crystal	space group	case	theory	result	experiment
NaNO3	R-3	-	r2SCAN+rVV10	density ρ 2.29 g/cm³; energy relative to competing phases 77 meV atom⁻¹; cohesive energy (E_coh) 3.87 eV/atom	NaNO3 (R-3c): density 2.257 g/cm³ (given as specific gravity), cohesive energy 1795.4 kJ/mol (enthalpy of atomisation at 298.15 K)
chalcopyrite SnMgAs2	I-42d, tetragonal	-	r2SCAN+rVV10	density ρ 4.44 g/cm³; energy relative to competing phases -24 meV atom⁻¹; cohesive energy (E_coh) 3.25 eV/atom	-
La4Tl2O4Te3	I4/mmm, tetragonal	-	r²SCAN	density ρ 7.13 g/cm³; cohesive energy (E_coh) 5.53 eV/atom	-
TaBaSe3	P6_3/mmc, hexagonal	-	r²SCAN	density ρ 6.91 g/cm³; energy relative to competing phases 4 meV atom⁻¹; cohesive energy (E_coh) 5.04 eV/atom; D(E_F) 0.26 per eV per atom	-
YGe3	Cmcm, orthorhombic	-	r²SCAN	density ρ 6.16 g/cm³; energy relative to competing phases 43 meV atom⁻¹; cohesive energy (E_coh) 4.41 eV/atom; D(E_F) 0.30 per eV per atom	-
GdGe26Si26Bi	R3m, rhombohedral	-	r²SCAN	density ρ 4.21 g/cm³; energy relative to competing phases 88 meV atom⁻¹; cohesive energy (E_coh) 4.18 eV/atom	-
Mo6ScMg2BiO24	P2_1, monoclinic	-	r²SCAN	density ρ 3.60 g/cm³; energy relative to competing phases 47 meV atom⁻¹; cohesive energy (E_coh) 5.51 eV/atom	-
LaRu2Si	Pnma	-	r2SCAN+rVV10	density ρ 8.75 g/cm³; energy relative to competing phases 225 meV atom⁻¹; cohesive energy (E_coh) 6.01 eV/atom; D(E_F) 1.00 per eV per atom	-
AlZnPS	Pca2_1, orthorhombic	-	r²SCAN	density ρ 3.22 g/cm³; energy relative to competing phases 6 meV atom⁻¹; cohesive energy (E_coh) 3.72 eV/atom	-
Cu2HfAs2	P-3m1, trigonal	-	r²SCAN	density ρ 8.97 g/cm³; energy relative to competing phases 4 meV atom⁻¹; cohesive energy (E_coh) 4.49 eV/atom; D(E_F) 0.12 per eV per atom	-
Pb2CaO3	Pnma, orthorhombic	-	r2SCAN+rVV10	density ρ 7.39 g/cm³; energy relative to competing phases 56 meV atom⁻¹; cohesive energy (E_coh) 4.71 eV/atom	-
PbY8Sc7O32	Pm, monoclinic	-	r²SCAN	density ρ 5.04 g/cm³; energy relative to competing phases 92 meV atom⁻¹; cohesive energy (E_coh) 6.21 eV/atom	-
FeTcV2	Fm-3m, cubic	-	r²SCAN	density ρ 8.12 g/cm³; energy relative to competing phases 93 meV atom⁻¹; cohesive energy (E_coh) 5.29 eV/atom; D(E_F) 0.84 per eV per atom	-
Mg4TlTe30O65	R3, rhombohedral	without spin polarization	r²SCAN	density ρ 5.82 g/cm³; cohesive energy (E_coh) 3.84 eV/atom	-
CdCa2O3	Fddd, orthorhombic	-	r²SCAN	density ρ 4.94 g/cm³; energy relative to competing phases 0 meV atom⁻¹; cohesive energy (E_coh) 4.87 eV/atom	-
BiIn2Sb	I-42d, tetragonal	-	r2SCAN+rVV10	density ρ 6.42 g/cm³; energy relative to competing phases 2 meV atom⁻¹; cohesive energy (E_coh) 2.78 eV/atom; D(E_F) 0.00 per eV per atom	-
Fe6Ge2B	P-62m, hexagonal	-	r²SCAN	density ρ 7.97 g/cm³; energy relative to competing phases 22 meV atom⁻¹; cohesive energy (E_coh) 4.76 eV/atom; D(E_F) 0.51 per eV per atom	-
ScLuSr3O6	R-3c, rhombohedral	-	r²SCAN	density ρ 5.96 g/cm³; energy relative to competing phases 26 meV atom⁻¹; cohesive energy (E_coh) 6.17 eV/atom	-
Ti3Au2C2	P-3m1	-	r²SCAN	density ρ 9.91 g/cm³; energy relative to competing phases 39 meV atom⁻¹; cohesive energy (E_coh) 5.89 eV/atom; D(E_F) 0.37 per eV per atom	-
La3Ni4	R-3	-	r²SCAN	density ρ 7.58 g/cm³; energy relative to competing phases 56 meV atom⁻¹; cohesive energy (E_coh) 4.56 eV/atom; D(E_F) 0.66 per eV per atom	-
Al2GeSe4	P-3m1, trigonal	-	r2SCAN+D4	density ρ 4.25 g/cm³; energy relative to competing phases 78 meV atom⁻¹	-
IrNiY2	Fm-3m, cubic	-	r²SCAN	density ρ 9.09 g/cm³; energy relative to competing phases 39 meV atom⁻¹; cohesive energy (E_coh) 5.64 eV/atom; D(E_F) 0.53 per eV per atom	-
SnOsRuMn	F-43m, cubic	-	r²SCAN	density ρ 12.85 g/cm³; cohesive energy (E_coh) 5.26 eV/atom; D(E_F) 0.61 per eV per atom	-
BaCo2As2O8	R-3, rhombohedral	-	r²SCAN	density ρ 5.21 g/cm³; energy relative to competing phases 1 meV atom⁻¹; cohesive energy (E_coh) 4.81 eV/atom	-
CsBa3(CN2)(N3)F4	P-421m	-	r2SCAN+rVV10	density ρ 4.44 g/cm³; energy relative to competing phases 12 meV atom⁻¹; cohesive energy (E_coh) 5.20 eV/atom	-
InMg2LiO4	I-4m2, tetragonal	-	r2SCAN+rVV10	density ρ 4.94 g/cm³; cohesive energy (E_coh) 4.88 eV/atom	-
ScTiN	Cmmm	-	r²SCAN	density ρ 4.27 g/cm³; energy relative to competing phases 106 meV atom⁻¹; cohesive energy (E_coh) 5.86 eV/atom; D(E_F) 0.50 per eV per atom	-
TiScN2	P6_3/mmc, hexagonal	-	r²SCAN	density ρ 4.84 g/cm³; energy relative to competing phases 97 meV atom⁻¹; cohesive energy (E_coh) 6.54 eV/atom; D(E_F) 0.28 per eV per atom	-
Ga31Ho16Sb	Cm, monoclinic	-	HSE06	density ρ 8.18 g/cm³; energy relative to competing phases 25 meV atom⁻¹	-
Pt3W	I4/mmm, tetragonal	-	r²SCAN	density ρ 21.02 g/cm³; energy relative to competing phases 54 meV atom⁻¹; cohesive energy (E_coh) 6.50 eV/atom; D(E_F) 0.67 per eV per atom	-
AlZn2CuZrHf	Cm, monoclinic	-	r²SCAN	density ρ 8.40 g/cm³; energy relative to competing phases 35 meV atom⁻¹; cohesive energy (E_coh) 4.12 eV/atom; D(E_F) 0.51 per eV per atom	-
CdAg2SiS4	P2_1/c, monoclinic	-	r²SCAN	density ρ 4.54 g/cm³; energy relative to competing phases 25 meV atom⁻¹; cohesive energy (E_coh) 3.47 eV/atom	-